Simulation summary

MACE-MPA-0 (machine-learned potential) predicts that ScAlNb2O8 (C222) has an energy of formation of -3.0 eV/atom.